Computed values

## amorphous In-Ga-Zn-O (In:Ga:Zn = 10:1:1), In atom (bonded to 5 O; 3.61 Å from the defect) at interstitial H (charge +1; as a hydroxyl; nearest metals In at 2.6 Å, In at 2.7 Å, In at 2.7 Å, Ga at 2.9 Å and In at 3.0 Å)
r2SCAN results
remark: such values missed their lab check, which had only other elements; a learned potential made the glass
indium-115 quadrupolar coupling C_Q: 232 MHz
EFG asymmetry parameter η: 0.31